{"formula": "Ca2Pt2Ga", "sg": "Immm", "case": "on the lattice of Ca2Pt2Sn", "xc": "GGA-PBEsol", "remark": "without LO-TO splitting", "highest Γ-point phonon frequency [cm-1]": 200}
{"formula": "TaNiSi", "sg": "F-43m", "case": "-2% biaxial strain in the (001) plane", "xc": "TM", "near-Fermi-level density of states (DOS, window half-width ≈ 0.2 eV) [states/eV per atom]": 0.685, "mean magnitude of the group velocity on the Fermi surface [10⁵ m/s]": 3.999, "energy relative to the unstrained structure [meV/atom]": 12.28, "average in-plane stress (tensile positive) [GPa]": -6.581}
{"formula": "Ga4AlPAs4", "sg": "R3m", "case": "-1.5% (0001) biaxial strain", "xc": "PET-OMat-S+D3(BJ) (machine-learned potential)", "remark": "without LO-TO splitting", "highest Γ-point phonon frequency [cm-1]": 442}
{"formula": "C49 hafnium disilicide", "xc": "LDA+SOC", "near-Fermi-level density of states (DOS, window half-width ≈ 0.2 eV) [states/eV per atom]": 0.265}
{"formula": "Y2ZrO5", "sg": "Cmcm", "xc": "r²SCAN", "electron band mass [m0]": 0.82}
{"formula": "Ga5P4As", "sg": "R3m", "xc": "GGA-PBEsol", "formation energy [eV per atom]": -0.4}
{"formula": "CGe3Si", "sg": "Imm2", "xc": "PET-OMAD-S (machine-learned potential)", "B_0 [GPa]": 99}
{"formula": "Sc3In3ZrSe8", "sg": "R-3m", "xc": "r²SCAN", "wavenumber of the lowest-lying optical phonon at the Brillouin zone centre (negative if imaginary) [cm-1]": 24.36}
{"formula": "V3Fe", "sg": "Pm-3n", "xc": "AM05", "near-Fermi-level density of states (DOS, window half-width ≈ 0.2 eV) [states/eV per atom]": 0.791}
{"formula": "tritin tetroxide", "sg": "P21/c", "xc": "LDA", "formation energy [eV per atom]": -1.6}
{"formula": "Sn3Ge2Pb7", "sg": "Cm", "xc": "GGA-PBEsol", "remark": "without LO-TO splitting", "highest Γ-point phonon frequency [cm-1]": 188}
{"formula": "AgZr6Al", "sg": "P4/mmm", "xc": "PET-OMat-S (machine-learned potential)", "formation energy [eV per atom]": -0.1}
{"formula": "La6P2Se3S", "sg": "C2", "xc": "LDA", "near-Fermi-level density of states (DOS, window half-width ≈ 0.4 eV) [states/eV per atom]": 0.492}
{"formula": "Mg2Sc2N2SO", "sg": "I4/mmm", "xc": "HISS", "remark": "doubtful: the cell and its end members may not have kept one structure", "E_mix (ref. MgScNO and MgScNS, both P4/mmm) [meV/atom]": 56.34}
{"formula": "CuRh3", "sg": "I4/mmm", "xc": "r²SCAN+rVV10", "near-Fermi-level density of states (DOS, window half-width ≈ 0.2 eV) [states/eV per atom]": 1.104, "mean magnitude of the group velocity on the Fermi surface [10⁵ m/s]": 3.337}
{"formula": "HfPt2Ga", "sg": "P63/mmc", "case": "+1.5% (11-20) biaxial strain", "xc": "HSE06", "mean atomic volume [Å3/atom]": 17}
{"formula": "barium aluminosilicate", "sg": "P-3", "xc": "DD-r²SCANH", "calculated bandgap [eV]": 8.9}
{"formula": "Ca3BiBrCl2", "sg": "P4/mmm", "xc": "r²SCAN+D4", "remark": "without LO-TO splitting", "highest Γ-point phonon frequency [cm-1]": 261}
{"formula": "Au3SbSe4", "sg": "I-42m", "xc": "r²SCAN", "mean atomic volume [Å3/atom]": 27}
{"formula": "Y2CuZnAs2O2", "sg": "P-4m2", "xc": "MACE-MPA-0 (machine-learned potential)", "B_0 [GPa]": 94}
{"formula": "ZnCdAl2Br8", "sg": "P1", "xc": "HSE06+D3(BJ)", "remark": "doubtful", "harmonic mean of the directional hole effective masses [m0]": 2.536}
{"formula": "CdZn2Se3", "sg": "Imm2", "case": "at p = 1 GPa", "xc": "HISS", "calculated E_g^dir [eV]": 2.446}
{"formula": "MnCo", "sg": "Pmma", "xc": "SOGGA", "mean atomic volume [Å3/atom]": 10}
{"formula": "Sc2Se2O6ClF", "sg": "Pm", "xc": "r²SCAN", "mean atomic volume [Å3/atom]": 17}
{"formula": "platinum ditelluride", "sg": "P-3m1", "case": "+1% uniaxial deformation along [11-20], cell otherwise fixed", "xc": "r²SCAN-L", "near-Fermi-level density of states (DOS, window half-width ≈ 0.2 eV) [states/eV per atom]": 0.397, "mean magnitude of the group velocity on the Fermi surface [10⁵ m/s]": 4.678, "energy relative to the unstrained structure [meV/atom]": 1.059, "uniaxial stress (tension positive) [GPa]": 1.331}
{"formula": "Al5P3As2", "sg": "Imm2", "xc": "M06-HF", "calculated E_g^dir [eV]": 6.141}
{"formula": "W3VC2N2", "sg": "R-3m", "xc": "PET-OMat-S (machine-learned potential)", "remark": "without LO-TO splitting", "highest Γ-point phonon frequency [cm-1]": 671}
{"formula": "Ca2RuZnO6", "sg": "I4/m", "xc": "r²SCAN", "remark": "without LO-TO splitting", "highest Γ-point phonon frequency [cm-1]": 751}
{"formula": "Hg2Cu3S3Te2", "sg": "R3m", "xc": "GGA-PBEsol", "mean atomic volume [Å3/atom]": 22}
{"formula": "TiRh7", "sg": "Fm-3m", "case": "+1% (001) biaxial strain", "xc": "PET-MAD-S 1.6 (machine-learned potential)", "remark": "without LO-TO splitting", "highest Γ-point phonon frequency [cm-1]": 247}
{"formula": "dimolybdenum carbide", "sg": "P-3m1", "lab value": "Mo2C (hexagonal, P63/mmc): resistivity = 97 μΩ cm", "xc": "r²SCAN", "ρ(300 K) [micro-ohm cm]": 12}
{"formula": "ZrOHI", "sg": "R-3m", "case": "at 8 GPa", "xc": "HSE06+D3(BJ)", "calculated bandgap [eV]": 3.0}